First-principles data

Task: estimate the BEEF-vdW on rev-vdW-DF2 geometries result for an ordered monolayer of the aminosilane C8H21NSi (O-H* + R-SiMe2(NMe2) → O-SiMe2R* + HNMe2, R = butyl) on hydroxylated wurtzite ZnO(0001), with 5.6 bridging OH per nm² (remark: this kind of calculation missed its lab check; the polar slab has an unscreened field).
Answer: grafting density that minimizes the energy per molecule (candidates 2.22 and 2.77) 2.77 molecules/nm²

Task: estimate the B3LYP-D4/C-PCM result for the second transition state in the aqueous cleavage of the Si-O bond of Si(OH)3-OB(OH)3⁻ (a cluster model of borosilicate glass) by H3PO4 with H3O⁺ (3 further explicit waters, etchant at 1 mol/L, its parts already together, associative path; at this point: H transfer).
Answer: Si–O distance to the leaving group 1.715 Å and imaginary frequency magnitude 776 cm^-1

Task: estimate the r²SCAN result for Y segregant at the N-terminated Cu(111)/TiN(111) coincidence interface (most favorable segregation site, 1 solute per 0.66 nm², supercell with 4:3 surface cells, rotation angle 30°, in-plane strains in TiN of -2.4% and -2.4%) (remark: an idealized interface, with no sites tried inside the TiN; the two sides sheared, so it depends on the coverage).
Answer: shortest Y-N distance from the solute 2.22 Å, shortest Y-Cu distance from the solute 2.61 Å, shortest Y-Ti distance from the solute 3.05 Å, Q_Bader(Y solute) 1.72 e and Voronoi volume of the Y solute 12.3 Å3

Task: estimate the PBEsol on HSE06 geometries result for La on Al's site next to La on Al's site in alpha-Al2O3 (R-3c) (charge -1, spin 1/2, about C1 symmetry).
Answer: integrated spin density summed over all Al sites 0.17 electrons, integrated spin density summed over all La sites 0.44 electrons and integrated spin density summed over all O sites 0.39 electrons

Task: estimate the r²SCAN+rVV10 result for the originally adsorbate-free (111) facet of bixbyite Y₂O₃ after an uptake of 4.6 HBr per nm² (cell area 1.94 nm²) (remark: a rebuilt layer, which a real surface needn't reach; from a provisional projection).
Answer: ⟨ICOHP⟩ of intact O–Y back bonds, before modification, surface O sites taking up 1 added H -4.42 eV and mean ICOHP of remaining oxygen–yttrium back bonds after the modification at surface O attached to 1 added H -2.83 eV

Task: estimate the one-shot HSE06 on r²SCAN+rVV10 orbitals and geometries result for an isolated slab with 4 metal-atom layers built from bulk ferroelectric Pca21 HfO₂ in the (011) orientation (Ps along c, 1 × (F⁻ adsorbed on the + face, F replacing O on the − face) per cell of area 37 Å²) (remark: not checked against measurements; the bare film is only metastable).
Answer: per-pair energy of placing charges on the bare film's surfaces by reaction with HF and elimination of H₂O (negative means energetically favourable) -4.186 eV and ionisation energy minus that of the adsorbate-free film (taken from the bulk valence band edge, mean of both sides) 1.06 eV

Q: What does rev-vdW-DF2 with HSE06 band edges give for Fᵢ in zircon-type ZrSiO₄ (μi = μi(pure element) for every species) (remark: a lower state may be missing; not checked against measurements)?
A: The formation energy for EF in the middle of the band gap is -0.25 eV and the preferred defect charge q with the electron chemical potential at mid-gap is -1 e.

Q: What does PBEsol give for ZnTe (F-43m) (in tension along [111], other stresses relaxed) (remark: not checked against measurements)?
A: The engineering strain at the peak of the tensile stress–strain curve is 15 %.

Task: estimate the rev-vdW-DF2 result for Ti(C₆H₆)₂ on Si-terminated C54 TiSi₂(111) with 8.8 preadsorbed Cl atoms per nm² (A = 1.82 nm²) (remark: this method missed its lab check on clean surfaces; the surface itself rearranges; an adsorbed state may be short-lived; the layer has a lower arrangement that the search missed; may include a further rebuilding of the surface).
Answer: adsorption energy E_ads (negative = bound) -1.32 eV

Task: estimate the LDA on r²SCAN+rVV10 geometries result for an isolated slab with 6 metal-atom layers built from bulk ferroelectric Pca21 Hf₀.₅Zr₀.₅O₂ in the (100) orientation (polarization along c, Hf and Zr in alternating planes, 1×2 cell, clean surfaces, 2 Ga substituting for Hf and 1 O vacancy per 51 Å² cell, dopants in the central layers) (remark: not checked against measurements; the doped film is only metastable; its sign can depend on which middle layer the dopants took).
Answer: vacuum-level offset relative to its undoped value (high-E_vac face minus low-E_vac face, labelled prior to doping) 0.64 eV

Q: What does HSE06 at r²SCAN's lattice give for the P_Si–Oᵢ pair in β-Si₃N₄ (charge 0, Cs symmetry, local vibrational mode: the highest of 3, mainly a stretch of P-O)?
A: The wave number within the harmonic approximation is 1211 cm^-1.

Q: What does HSE06 ΔSCF on r²SCAN geometries give for the metal atom (of those within 4 Å) whose 1s level changes most at an O vacancy (charge +2) in amorphous In-Ga-Zn oxide (In:Ga:Zn = 2:1:2) (remark: not checked against measurements; a learned potential made the glass; without the cell's charged background, about 0.2 eV higher per unit of positive charge; some sites include a lasting rearrangement of the glass)?
A: The site-averaged In 3d CLS in 4-fold oxygen coordination (6 sites, site BE minus mean In BE in the defect-free film) is 0.77 eV, the site-averaged In 3d CLS in 5-fold oxygen coordination (6 sites, site BE minus mean In BE in the defect-free film) is 0.49 eV, the site-averaged In 3d CLS in 6-fold oxygen coordination (3 sites, site BE minus mean In BE in the defect-free film) is 0.50 eV, the Zn 2p core-level shift (CLS) averaged over 12 Zn sites and referenced to the mean Zn binding energy in the defect-free film is 0.34 eV, the ΔEB(Zn 2p) relative to the Zn average in the defect-free film (minimum of 12 Zn sites) is -0.96 eV and the highest zinc 2p binding-energy shift among the 12 sites occupied by zinc, with that element's mean in the defect-free film taken as zero is 1.25 eV.

Q: What does r²SCAN+rVV10//rev-vdW-DF2 give for the formation of HCOO* and H* from HCOOH* on the Ir(211) slab with EtCp preadsorbed at a surface density of 1.6 nm⁻² (A = 1.82 nm²) (remark: the same calculation in rev-vdW-DF2 missed its lab check on clean surfaces' barriers; the clean surface's cell may differ in width)?
A: The ΔETS relative to the clean surface (gas-phase reference for both) is -0.11 eV.

Task: estimate the DD-PBE0 on HSE06 geometries result for Os_In in cubic In₂O₃ (charge +1, spin 1, on the In site with 6 O at a mean 2.18 Å, about Ci symmetry, nucleus: In with 6 O at 2.12 to 2.29 Å, 3.35 Å from the atom with the most spin, mean of 2 alike) (remark: the isotropic part lacks core polarization).
Answer: isotropic part of the ¹¹⁵In hyperfine interaction 112 MHz and ¹¹⁵In anisotropic HF coupling A_aniso (A∥ = A_iso + 2A_aniso) 3.34 MHz

Task: estimate the r²SCAN+rVV10 result for the band of the C-C stretch of CH bonded to two C and Ru (the lower in wavenumber of 2 such; one mode per cell) at the reacting site before the step O-Ru(C5H5)(CO)2* + H2O → O-Ru(OH)(CO)2* + CpH (earlier: RuCpEt(CO)2 binds at O-H and loses Et as C2H6) on α-cristobalite SiO₂(101) surface with 4.9 single silanol groups per nm² (simulation cell of 1.6 nm²).
Answer: avg. bond length (stretching bonds) 1.426 Å and Cartesian spring constant between the bonded atoms along the internuclear axis 28.0 eV/Å²

Q: What does r²SCAN+rVV10 give for a surface O atom (bonded to 2 Zr, and to Al of the adsorbate; 0.6 Å below the adsorbate-free surface's top heavy atom) beside the adsorbed product of the step O-H* + AlMe2Cl → O-AlMeCl* + CH4 on hydroxylated monoclinic ZrO2(001), with 7.5 bridging OH per nm² (coverage 0.93 per nm²) (remark: the product may have lower forms)?
A: The shortest O–Zr bond length is 2.10 Å, the longest O-Zr bond distance is 2.20 Å and the surface–adsorbate O–Al bond length is 1.82 Å.

Task: estimate the ωB97M-V//r²SCAN+rVV10 result for the reaction Ge-H* + SiH(NMe2)3 → Ge-SiH(NMe2)2* + HNMe2 (ligand exchange on a hydrogen-ended surface) on H-terminated Ge(100)-(2×1) with one H per dimer atom (surface supercell of 1.28 nm²) (remark: not checked against measurements; includes a rearrangement after desorption).
Answer: max(Ej − Ei) over all states i and later states j of the reaction path, including the desorbed state 0.91 eV

Task: estimate the r²SCAN+rVV10//rev-vdW-DF2 result for Co(iPr-dad)2 adsorbed on Co/Si-terminated CoSi(100) precovered with 14.1 Si per nm² (1.56 nm² cell, iPr-dad: 1,4-diisopropyl-1,4-diazabutadiene) (remark: the same calculation in rev-vdW-DF2 missed its lab check on clean surfaces; the surface itself rearranges; the energy of spin polarization is rev-vdW-DF2's; the slab's lower magnetic state isn't used).
Answer: adsorption energy E_ads (negative = bound) -1.53 eV and shift in adsorption energy vs. the clean surface (positive if weaker) 0.59 eV

Task: estimate the RPBE on r²SCAN geometries result for the recoil ejection of SiBr3 from the surface of surface formed when 10.2 Br atoms per nm² are added to clean Si(100) with p(2×2) dimer buckling (COM kick to SiBr₃ along the outward normal, 1 Si-Si bond to slab, group's Si at depth 1.15 Å from topmost atom, A_cell = 1.18 nm², T = 0 K) (remark: the same calculation in r2SCAN missed its lab check on differences between elements' cohesive energies).
Answer: unrelaxed removal energy of neutral SiBr₃ (all atoms fixed) 1.52 eV

Q: What does r²SCAN+rVV10 give for the reaction AlMe2(OiPr) → AlMe(OiPr)* + Me* (dissociative adsorption) on unpassivated Ta(110) surface (surface supercell of 1.23 nm²) (remark: the saddle may be that of another motion)?
A: The TS bond length of the Al–C bond that is cleaved is 2.12 Å and the lower bound on ν‡ (imaginary mode, absolute value) is 61 cm^-1.

Task: estimate the PBEsol ΔSCF on r²SCAN+rVV10 geometries result for a surface Cu atom (bonded to H and 8 Cu; level with the adsorbate-free surface's top heavy atom; one of 6 alike) beside the adsorbed product of the step H2 → H* + H* (H2 dissociates at a bond to H) on uncovered (100) face of copper (adsorbed at a surface density of 0.99 × 10¹⁴ per cm²) (remark: the product may have lower forms).
Answer: Cu 2p3/2 core-level binding energy relative to EF (calibrated against one experimental peak) 932.60 eV and ΔBE(Cu 2p3/2) vs. the substrate peak -0.21 eV

Task: estimate the r²SCAN+rVV10 result for PbTiO₃ perovskite (epitaxial (110) film, 0% in-plane biaxial strain, P1 symmetry) (remark: not checked against measurements).
Answer: O contribution to the valence band maximum 0.66, Pb contribution to the valence band maximum 0.33 and proportion of the conduction band edge derived from titanium states 0.97

Task: estimate the r²SCAN on r²SCAN+rVV10 geometries result for a free-standing La₂O₃ (0001) thin film of 6 cation layers (hexagonal, P-3m1) (indexed on a 3.9 × 3.9 × 6.1 Å cell, 2×2 cell, bare, doped with 2 N for O and 1 O vacancy per 53 Å² cell, dopants in the outermost cation layer) (remark: not checked against measurements).
Answer: energy of solution of nitrogen from NH₃, releasing H₂O 3.685 eV per N and vacuum-level step change ΔΔE_vac (doped minus undoped, dopant side minus opposite side) -0.28 eV

Q: What does harmonic transition-state theory on optB88-vdW//rev-vdW-DF2 give for the elementary step BH₃* → BH₂* + H* on B-covered Mo(321) with 16.2 preadsorbed B atoms per nm² (A = 1.11 nm²) (remark: the same calculation in rev-vdW-DF2 missed its lab check on clean surfaces' barriers; the barrier may be too high, as the path starts above the reactants' lowest state; the surface itself rearranges; the layer rearranges into a higher form than its reference, and a lower one may exist; the search may have missed a lower arrangement of the layer)?
A: The decadic logarithm of the forward rate coefficient in s⁻¹ at 200 °C is 6.6, the decadic logarithm of the forward rate coefficient in s⁻¹ at 300 °C is 7.8, the decadic logarithm of the forward rate coefficient in s⁻¹ at 400 °C is 8.6, the log10 of the reverse rate coefficient in s⁻¹ per surface site at 300 °C, for unit coverages of the reacting species is 7.5 and the log₁₀ of the surface reaction probability per collision from the gas phase at 300 °C is 0.0.

Q: What does HSE06 on r²SCAN geometries give for a Zn atom (bonded to 4 O; 3.99 Å from the defect) at interstitial H (charge -1; as H on metal; nearest metals Ga at 1.6 Å, Ga at 2.5 Å, Ga at 2.9 Å, Ga at 3.0 Å and Ga at 3.2 Å) in amorphous Ga-Zn oxide (Ga:Zn = 2:1) (remark: such values missed their lab check; a learned potential made the glass; usually not the lowest form at this charge)?
A: The ⁶⁷Zn NQCC (C_Q) is 26.7 MHz.

Q: What does RPBE on r²SCAN geometries give for an Bi atom occupying an Ni site in amorphous Ni₅₀Ta₅₀ (mean of the per-site values) (remark: not checked against measurements; a learned potential made the glass; only 2 sites gave a value)?
A: The site-substitution energy against elemental bulk Bi and Ni is 2.54 eV.

Task: estimate the HSE06 ΔSCF result for an O atom (bonded to 1 S at 1.62 Å and 2 Al at 1.81 to 1.95 Å; bonded to the added S; 3.8 Å into the amorphous Al2O3 from the interface) at an O vacancy with added S (charge +4; 5.3 Å into the amorphous Al2O3 from the interface) in a stack of all-amorphous Al₂O₃-on-InGaZnO₄ stack (remark: atoms' shifts narrowly missed their lab check; one small model of the interface; includes a wider rearrangement of the stack; atoms move off their sites).
Answer: change in the same atom's O 1s binding energy on introducing the defect 3.72 eV

Q: What does PBEsol give for randomly distributed Al vacancies in RuAl (No. 221) (24% Al-site defects, equivalent to 11.8 in every 100 lattice sites, spins initialized ferromagnetically) (remark: relaxed without spin)?
A: The d_min(Al–Al) is 2.66 Å, the shortest Al–Ru distance is 2.40 Å and the d_min(Ru–Ru) is 2.26 Å.

Task: estimate the PBEsol ΔSCF on r²SCAN+rVV10 geometries result for a C atom (in C6H18N3Si; bonded to 3 H and N; C-N 1.45 Å) of reacted SiH(NMe2)3 (split into C6H18N3Si (on Pt) and H (on Pt)) on bare Pt(111) (coverage 0.94 per nm²) (remark: its lab check passed, but had no case like this; other products may be lower; the hole is probably overscreened in this small cell).
Answer: C 1s core-level binding energy relative to EF (calibrated against one experimental peak) 285.31 eV

Q: What does rev-vdW-DF2 give for SiH₃N(CH₃)₂ on Si-terminated NiSi₂(111) with a preadsorbed CO density of 7.8 × 10¹⁴ cm⁻² (A = 1.15 nm²) (remark: the surface itself rearranges; an adsorbed state may be short-lived; the layer has a lower arrangement that the search missed; the layer is metastable)?
A: The shortest adsorbate-to-substrate H–Si bond distance is 1.80 Å, the d_C–N of the adsorbed species is 1.46 Å, the d_N–Si of the adsorbed species is 1.71 Å and the longest silicon-hydrogen bond length in the adsorbate is 1.63 Å.

Q: What does r²SCAN molecular dynamics give for the recoil ejection of O from the surface of initially clean Al(111) surface with O at a coverage of 10.9 × 10¹⁴ cm⁻² (T = 0 K, cell area A = 0.83 nm², E_recoil = 10.81 eV, outward and ⊥ surface, O bound to 3 substrate Al atoms, height −0.02 Å relative to the topmost atom, single trajectory)?
A: The ΔE_pot(t = 57.97 fs) is 8.71 eV and the ΔE_pot(t = 73.2 fs) is 8.87 eV.

Task: estimate the B2GP-PLYP-D3(BJ)//ωB97X-D3(BJ) result for gaseous Rh(CO)(NO) (name: carbonyl(nitrosyl)rhodium) (remark: not checked against measurements; this method's vertical and adiabatic electronic energies are in an impossible order, so at least one is poor).
Answer: vertical ionization potential 9.04 eV